Simulation summary

H-covered 4H-SiC(000-1) with bilayer steps, reaction Cl(g) + H* → HCl(g) (abstraction by a radical) at a surface Si atom at a step's edge, 2.62 nm² cell; RPBE//r²SCAN+rVV10 (remark: r2SCAN+rVV10 missed its lab check on barriers; a barrierless path may exist; a carrier lies partly on the slab's underside; no saddle was found; the surface has already gained unpaired spins); ΔE‡ (from the adsorbed state): 0.19 eV
(101)-oriented alpha-cristobalite SiO2 with a silanol number of 4.9 OH/nm2 (all single silanols), reaction O-SiHMe2* + H → O-SiHMe(CH2)* + H2 (hydrogen abstraction by a radical; following O-H* + SiH2Me2 → O-SiHMe2* + H2; the grafted Si is bonded to one O of the surface), calculated in a cell of 1.63 square nanometers; r²SCAN+rVV10 (remark: not checked against measurements); intrinsic activation energy (adsorbed state to transition state): 0.29 eV; ΔE‡ relative to separated reactants: 0.21 eV; transition-state energy relative to the adsorbed products: 0.38 eV; overall ΔE‡ including the desorption step (greatest rise from any state to any that follows it): 0.29 eV
Si(001)-2x1:H, reaction GeH2(g) + H* → GeH3* (insertion in a surface bond) at a surface Si atom, cell cross-section 2.36 nm² parallel to the surface; rev-vdW-DF2//r²SCAN+rVV10 (remark: not checked against measurements); ΔE‡ (from the adsorbed state): 0.24 eV; apparent activation energy (TS relative to the separated reactants): -0.71 eV; reverse barrier: 1.28 eV
clean Cu(100) surface, etch step CF4(g) → CF3 (on 1 Cu) + F (on 2 Cu) (CF4 breaking its C-F bond), simulation cell with a 1.01 nm² cross-section parallel to the surface; rev-vdW-DF2//r²SCAN+rVV10 (remark: not checked against measurements); barrier height measured from the adsorbed state: 1.62 eV; energy of the transition state relative to the isolated reactants: 1.51 eV; reverse barrier: 1.62 eV; effective barrier, defined as the largest rise from any state to a later state: 1.62 eV
H-covered Si(001)-2×1, reaction GeCl2(g) + H* → GeHCl2* (insertion in a surface bond) at a surface Ge atom next to Si, 2.36 nm² cell; HSE06-D3(BJ)//r²SCAN+rVV10 with a CCSD(T) cluster correction (remark: not checked against measurements); intrinsic activation energy (adsorbed state to transition state): 1.25 eV; ΔE‡ relative to separated reactants: 0.64 eV; reverse barrier: 1.83 eV; overall reaction barrier, taken as the largest uphill energy difference from any earlier to any later state: 1.25 eV
a-HfO2 (6.7 OH/nm²), reaction O-H* + TiCl4 → O-TiCl3* + HCl, cell footprint 1.19 nm²; HSE06-D3(BJ)//r²SCAN+rVV10 (remark: r2SCAN+rVV10 missed its lab check on barriers; includes a surface proton's move; one patch of a glass that a learned potential made; the adsorbed molecule has a nearly broken bond); barrier height measured from the adsorbed state: 0.90 eV
clean (100) surface of TiN, reaction MoOCl4 → MoOCl3* + Cl* at a full inhibitor layer of butanethiol (bound by BuSH → C4H9S* + ½ H2; 5.6 per nm²), cell footprint 1.78 nm²; rev-vdW-DF2//r²SCAN+rVV10 (remark: not checked against measurements; from a constrained structure, not a true saddle; its electronic state is in doubt; the adsorbed precursor is ionized, so this holds only at about one per cell; the inhibitors move aside, over an unknown barrier; the reference layer relaxed to a lower form); barrier height measured from the adsorbed state: 2.73 eV
a-Al2O3 (7.2 OH/nm²), reaction C8H17S* + H* → OctSH at a full inhibitor layer of 1-octanethiol (bound by OctSH + OH* → C8H17S* + H2O; 4.5 per nm²), cell footprint 1.11 nm²; r²SCAN+rVV10 (remark: this method missed its lab check on layers' densities and losses; one patch of a glass that a learned potential made; the saddle may be that of another motion; the slab has a lower form); activation energy barrier: 1.20 eV
(110)-oriented Mo with a (2×1) superstructure of O in threefold hollows (one O per two surface Mo atoms), reaction Ru(dmbd)(CO)3 → C9H9O3Ru* + H* (by C-H scission, on the surface's metal atoms; Ru(dmbd)(CO)3 = tricarbonyl(2,3-dimethylbutadiene)ruthenium), cell footprint 1.12 nm²; rev-vdW-DF2//r²SCAN+rVV10 (remark: r2SCAN+rVV10 missed its lab check on barriers; includes a rearrangement of the surface); barrier height measured from the adsorbed state: 1.86 eV
adsorbate-free MgO(100), etch step CH3Cl(g) → CH3 (on 1 O) + Cl (on 1 Mg) (CH3Cl breaking its C-Cl bond), computational cell spanning 1.41 nm² in the surface plane; r²SCAN+rVV10 (remark: not checked against measurements); barrier height ΔE‡ above the adsorbed pre-reaction complex: 1.75 eV; E(TS) − E(separated reactants): 1.35 eV; reverse barrier: 1.73 eV; overall E_a (max. rise from any state to a later state): 1.75 eV
bare Ru(0001), reaction [C2F3O2]* + HfCp(NMe2)3 → NMe2* + [C2F3O2]Hf(C5H5)(NMe2)2* (HfCp(NMe2)3 = (cyclopentadienyl)tris(dimethylamido)hafnium) at a full inhibitor layer of CF3COOH (bound by CF3COOH → C2O2F3* + ½ H2; 6.3 per nm²), less one molecule per cell,, 1.57 nm² cell; rev-vdW-DF2//r²SCAN+rVV10 (remark: not checked against measurements; from a constrained structure, not a true saddle; the adsorbed precursor is ionized, so this holds only at about one per cell); barrier height measured from the adsorbed state: 5.16 eV
a-TiO2 (4.1 OH/nm²), reaction butanal → butanal* (bound by its C and its O), cell footprint 1.46 nm²; HSE06-D3(BJ)//r²SCAN+rVV10 (remark: r2SCAN+rVV10 missed its lab check on barriers; one patch of a glass that a learned potential made); barrier height measured from the adsorbed state: 0.54 eV; apparent barrier (transition state vs. separated reactants): -0.69 eV
clean InN(10-10), reaction NH3(g) → NH2* + H* (dissociative adsorption; NH2 goes to the In atom and H to the N atom) at two bonded surface atoms (bare In and bare N), 1.61 nm² cell; rev-vdW-DF2//r²SCAN+rVV10 (remark: r2SCAN+rVV10 missed its lab check on barriers); ΔE‡ (from the adsorbed state): 0.76 eV; apparent activation energy (TS relative to the separated reactants): -0.57 eV; reverse barrier: 1.51 eV
Re(0001) whose terrace holds 1.0 F atoms per nm², etch step *ReF + *F → ReF2(g) (the Re is an adatom, and takes F from the terrace), simulation cell with a 1.05 nm² cross-section parallel to the surface; RPBE//r²SCAN+rVV10 (remark: not checked against measurements; a higher saddle may lie on the way); activation energy E_a: 0.51 eV; E_TS − E_products(ads): 0.73 eV
bare W(110), reaction Mo(PhEt)2 → C16H19Mo* + H* (by C-H scission; Mo(PhEt)2 = bis(ethylbenzene)molybdenum), 1.13 nm² cell; optB88-vdW//r²SCAN+rVV10 (remark: r2SCAN+rVV10 missed its lab check on barriers; a lower, reacted state exists; crowded by its periodic images; the adsorbed molecule has a nearly broken bond); barrier height measured from the adsorbed state: 0.96 eV
OH/NH-covered β-Si3N4(0001), with 6.0 OH nm⁻² and 6.0 NH nm⁻², reaction N-H* + Hf(OiPr)4 → N-Hf(OiPr)3* + iPrOH (Hf(OiPr)4 = tetraisopropoxohafnium), cell footprint 1.50 nm²; HSE06-D3(BJ)//r²SCAN+rVV10 (remark: r2SCAN+rVV10 missed its lab check on barriers; a lower path may exist; the slab has a lower form); barrier height measured from the adsorbed state: 1.14 eV; apparent barrier (transition state vs. separated reactants): -0.52 eV